Computed values

Q: What does r²SCAN+rVV10 give for GaSc6N7 [C2/m]?
A: The heat of formation is -1.96 eV atom⁻¹.

Q: What does PBE+D4 give for In6P4AsSb [Cm] (remark: doubtful: it includes the strain energy of another functional's geometry)?
A: The heat of formation is -0.12 eV atom⁻¹.

Task: estimate the PET-OMAD-S (machine-learned potential) result for ordered In0.5Sc0.5N [P3m1].
Answer: heat of formation -0.89 eV atom⁻¹

Q: What does GGA-PBEsol give for TaScSn2O6 [Fm-3m]?
A: The heat of formation is -2.34 eV atom⁻¹.

Q: What does GGA-PBEsol give for TiSn3O8 [Pmmm]?
A: The heat of formation is -1.84 eV atom⁻¹.

Q: What does revPBE give for In3AlO6 [R3] (remark: doubtful: it includes the strain energy of another functional's geometry)?
A: The heat of formation is -1.69 eV atom⁻¹.

Task: estimate the PET-MAD-S 1.6 (machine-learned potential) result for In4P2AsSb [Cm].
Answer: heat of formation -0.30 eV atom⁻¹

Task: estimate the r2SCAN meta-GGA result for Sr4AlNbO8 [C2/m].
Answer: heat of formation -3.20 eV atom⁻¹

Q: What does GGA-PBE give for SnCd3Te4 [P4/mmm]?
A: The heat of formation is -0.29 eV atom⁻¹.

Task: estimate the DFT-LDA result for Fe2Te3 [P-31c] (remark: doubtful: it includes the strain energy of another functional's geometry).
Answer: heat of formation -0.16 eV atom⁻¹

Q: What does PW91 give for VGaSr2O6 [P4/mmm] (remark: doubtful: it includes the strain energy of another functional's geometry)?
A: The heat of formation is -2.49 eV atom⁻¹.

Q: What does MACE-MPA-0+D3(BJ) (machine-learned potential) give for TiPbO2Te [P4/mmm]?
A: The heat of formation is -1.31 eV atom⁻¹.

Q: What does GGA-PBEsol give for WZrN2 [P-3m1]?
A: The heat of formation is -0.95 eV atom⁻¹.

Q: What does rev-vdW-DF2 give for ordered MnSe0.25Te0.75 [P4mm]?
A: The heat of formation is -0.20 eV atom⁻¹.

Q: What does r2SCAN meta-GGA give for WTa3Se4Te4 [P3m1] (remark: doubtful: it includes the strain energy of another functional's geometry)?
A: The heat of formation is -0.51 eV atom⁻¹.

Task: estimate the AM05 result for Pb3C2Ge [P3m1] (remark: doubtful: it includes the strain energy of another functional's geometry).
Answer: heat of formation 1.23 eV atom⁻¹

Task: estimate the r²SCAN+rVV10 result for TiSSe [R3m] (remark: doubtful: it includes the strain energy of another functional's geometry).
Answer: heat of formation -1.28 eV atom⁻¹

Q: What does GGA-PBEsol give for ordered Hg0.25Zn0.75S [P3m1]?
A: The heat of formation is -0.65 eV atom⁻¹.

Task: estimate the DFT-LDA result for ZrSi3O8 [Immm] (remark: doubtful: it includes the strain energy of another functional's geometry).
Answer: heat of formation -3.12 eV atom⁻¹

Task: estimate the GGA-PBE result for Sc3InN4 [C2/m] (C2/m order with 46% unlike pairs) (remark: doubtful: it includes the strain energy of another functional's geometry).
Answer: heat of formation -1.54 eV atom⁻¹

Task: estimate the SevenNet-l3i5+D3(BJ) (machine-learned potential) result for Al2BiLaO6 [P4/nbm].
Answer: heat of formation -2.80 eV atom⁻¹

Q: What does GGA-PBEsol give for FeLa2CaO6 [R-3]?
A: The heat of formation is -2.79 eV atom⁻¹.

Q: What does MACE-MPA-0 (machine-learned potential) give for Cu2CdO3 [P3m1]?
A: The heat of formation is -0.70 eV atom⁻¹.

Task: estimate the PET-OMAD-S (machine-learned potential) result for Cu2AgPt [R-3m].
Answer: heat of formation -0.02 eV atom⁻¹

Task: estimate the r²SCAN+rVV10 result for TiMo2TaSe8 [Pmm2].
Answer: heat of formation -0.86 eV atom⁻¹

Task: estimate the r2SCAN meta-GGA result for TiSi3O8 [Cmmm] (remark: doubtful: it includes the strain energy of another functional's geometry).
Answer: heat of formation -2.96 eV atom⁻¹

Task: estimate the DFT-LDA result for WTaS2Se2 [P3m1] (remark: doubtful: it includes the strain energy of another functional's geometry).
Answer: heat of formation -0.90 eV atom⁻¹

Task: estimate the PBE+D3(BJ) result for In3Sb3Se4Te5 [Cm].
Answer: heat of formation -0.26 eV atom⁻¹

Q: What does SevenNet-l3i5 (machine-learned potential) give for CuAgF2 [P4/mmm]?
A: The heat of formation is -0.88 eV atom⁻¹.

Q: What does PBEsol+D3 give for ordered Al0.5In0.5N [Pm] (Pm order with 56% unlike pairs) (remark: doubtful: it includes the strain energy of another functional's geometry)?
A: The heat of formation is -0.68 eV atom⁻¹.

Q: What does GGA-PBE give for ordered Sn0.75Si0.25 [P-4m2]?
A: The heat of formation is 0.11 eV atom⁻¹.

Task: estimate the PET-OMat-S (machine-learned potential) result for Ta2TiZrSi4 [Pmm2].
Answer: heat of formation -0.38 eV atom⁻¹